First-principles data

O vacancy in an m-HfO<sub>2</sub>(010) stack contacted on both sides by TiN(001) electrodes, interface 1, 2.0 Å from the electrode's outermost plane, site bonded to 3 Hf and 1 Ti, 9.4×10¹³ /cm² by DFT (PBEsol) (remark: one site in one model; only its sign was checked against measurements) -> electron Schottky barrier shift (positive if the effective work function rises) -0.08 eV
gas-phase reaction SiH2Me2 + H2O → SiHMe2(OH) + H2 by PBE0-D3(BJ) -> enthalpy of reaction at 298 K -78.7 kJ/mol, reaction entropy at 298 K and 1 bar -16 J/(mol K)
reduced-density amorphous InGaZnO<sub>4</sub> (ρ = 5.53 g cm⁻³), O atom (of a hydroxyl; neighbours Ga at 1.91 Å (which has 4 O), In at 2.08 Å (5 O); H at 0.989 Å; 0.99 Å from the defect) at interstitial H (charge +1; as a hydroxyl; nearest metals Ga at 2.4 Å, Ga at 2.5 Å, In at 2.7 Å, Ga at 2.8 Å and In at 3.5 Å) by DFT (r2SCAN) (remark: such values missed their lab check; a learned potential made the glass) -> ¹⁷O C_Q 6.46 MHz, η (EFG) 0.62
adsorbed Zn cluster of size n = 6 on Si(111) whose top Si atoms each carry one H, most stable configuration found, no reaction with the surface by r²SCAN+rVV10 (remark: this method missed its lab check; a larger cell may hold a lower, longer shape; rests on an intact structure that is metastable against reacting with the surface) -> E<sub>b</sub>/n relative to isolated adatoms (positive = attractive) 0.38 eV, energy cost of splitting off one atom as an isolated adatom 0.57 eV, E<sub>f</sub>/atom, referenced to the bulk metal 1.21 eV, per-atom atomisation energy of the adsorbed cluster into gas-phase atoms, leaving the clean slab 0.48 eV, fragmentation energy, N → 4 + 2 atoms, both fragments adsorbed 0.77 eV, fragmentation energy, N → 3 + 3 atoms, both fragments adsorbed 0.91 eV